DFT results

* AlB4NAs4 in R3m, at 5 GPa: r²SCAN theoretical E_gap 0.00 eV
* ordered KBr0.5I0.5 in P4/mmm, tetragonal: LDA ΔEf -1.85 eV per atom
* WAu3 in Pmmn, orthorhombic, [010] axis strained uniaxially by +1.5%: BLYP V/N 18.3 A^3/atom
* ordered In0.4Ga0.2Al0.4N in I-4m2, tetragonal: GGA-PBEsol lowest optical phonon frequency at Γ (imaginary shown as negative) 84.68 cm⁻¹
* TiNbCo5Pt in Pmm2: PET-OMat-S (machine-learned potential) (remark: without LO-TO splitting) maximum zone-center phonon frequency (no LO-TO splitting) 263 cm⁻¹
* Hf3Ti2S5Se5 in Cm, -1% biaxial strain in the (010) plane: HISS theoretical E_gap 0.99 eV
* Ti2CoZn in P4/mmm, tetragonal: GGA-PBEsol lowest optical phonon frequency at Γ (imaginary shown as negative) 120.9 cm⁻¹
* Hf2Sn3S4Se6 in P3m1, trigonal, ε_biax = +1.5% in the (0001) plane, all other strains zero: TASK electron effective mass m* 0.60 m0
* normal spinel Mg2SnO4 in Fd-3m, cubic: r²SCAN electron effective mass m* 0.31 m0
* Mg2LuBiO6 in R3, rhombohedral: MACE-MPA-0 (machine-learned potential) ΔEf -2.46 eV per atom
* Ni5InAs in P4/mmm: SevenNet-0 (machine-learned potential) lowest optical phonon frequency at Γ (imaginary shown as negative) 89.04 cm⁻¹
* ordered Hg0.4Zn0.6S in R3m, rhombohedral, [1-100] axis strained uniaxially by -1%: r²SCAN V/N 21.9 A^3/atom
* Li2GdZn9 in C2/m, monoclinic: PBE+U magnetic moment per atom 0.00 μB/atom
* LiOH in R3m, rhombohedral: SevenNet-l3i5 (machine-learned potential) elastic constant C44 19.77 GPa, Poisson's ratio (Voigt–Reuss–Hill average) 0.260, isotropic aggregate VP 7.047 km/s, speed of sound (shear waves, polycrystal) 4.015 km/s, θD from the mean sound velocity 659.0 K
* ScAgP2Se6 in P-31c, trigonal: r²SCAN+D3(BJ) theoretical E_gap 1.75 eV
* YLuCu2Si2 in P-6m2, hexagonal: GGA-PBEsol ΔEf -0.70 eV per atom
* Mn2FeAs in F-43m, cubic: mBEEF (remark: doubtful) DOS within ~0.2 eV of EF 0.394 states/eV per atom, ⟨vF⟩ 3.085 10⁵ m/s, degree of spin polarisation around EF 98.97 %, largest local spin magnetic moment μ_spin 3.034 μB
* Mg3Hg3S4Te2 in P3m1: optPBE-vdW theoretical E_gap 0.00 eV
* Ca2HfS4 in Pbam, orthorhombic, in the Sr2HfS4 lattice: r²SCAN theoretical lowest direct bandgap 2.051 eV
* Cs2FeBrF6 in I4/mmm, tetragonal: rMS-RPBEl largest local spin magnetic moment μ_spin 2.761 μB
* GeTiO3 in Amm2, orthorhombic: MS2 V/N 12.0 A^3/atom
* Mg2PN3 in Cmc21: GGA-PBEsol electron effective mass m* 0.39 m0
* HfSnS4 in P-3m1, trigonal, in the HfTiS4 lattice: TASK (remark: doubtful) directional harmonic mean hole mass ⟨1/mh*⟩⁻¹ 2.290 m0
* LiMgFeO3 in Imm2, orthorhombic: LDA magnetic moment per atom 0.00 μB/atom